DFT results

r2SCAN+rVV10 run on Ru(0001) with O adatoms occupying 25% of the hcp hollow sites in a (2×2) array, reaction MoOCl4 → MoCl4* + O*, 1.01 nm² cell finished: d_TS(Mo–O) of the bond cleaved in the reaction = 2.62 angstrom, lower limit of the transition-state imaginary frequency = 217 cm⁻¹
r2SCAN+rVV10 run on bare W(110), reaction MoO2Cl2 → MoOCl2* + O* (dissociative adsorption), 1.13 nm² cell (remark: a structure isn't fully relaxed; the saddle covers only a later part of the step) finished: TS bond length of the Mo–O bond that is cleaved = 2.93 angstrom, lower bound on the TS imaginary frequency = 38 cm⁻¹
r2SCAN+rVV10 run on amorphous SiO2 with Si-bound CH3 groups at an areal density of 4.1 nm⁻², reaction MoOCl4 → MoOCl3* + Cl* (opening one of the surface's Si-O bonds), 1.45 nm² cell (remark: one patch of a glass that a learned potential made; the slab may have a lower form) finished: Mo–O separation at the saddle point for the bond that forms = 1.91 angstrom, Cl–Si separation at the saddle point for the bond that forms = 2.12 angstrom, d_TS(Mo–Cl) of the bond cleaved in the reaction = 2.76 angstrom, d_TS(O–Si) of the bond cleaved in the reaction = 2.38 angstrom, lower limit of the transition-state imaginary frequency = 25 cm⁻¹